DFT results

With PBEsol, we obtain for Zr₃InN (space group Pm3̄m, no. 221) a formation energy per atom of -0.97 eV atom⁻¹.
Calculations on CuScS2 (space group Pnma) with r2SCANh, of the electrons alone, at long wavelengths yield a Δn of 0.168 and a refr. index of 2.798.